Calculated properties

## SiO2(101) (α-cristobalite, 4.9 single silanols/nm²), band of the bend of OH bonded to Si (mixed with the Si-O stretch of OH bonded to Si; motion of the slab's own bonds; the 2nd highest in wavenumber of 3 such; one mode per cell) at the reacting site before the step Hf-O-H* + TiCl4 → Hf-O-TiCl3* + HCl (earlier: HfCl4 binds at O-H and loses Cl as HCl, then H2O replaces the grafted group's Cl with OH, releasing HCl (three times)), 1.6 nm² per periodic cell
PBEsol results
remark: not checked against measurements; rough, from few k-points
IR intensity per cell summed over both in-plane directions: 87 km/mol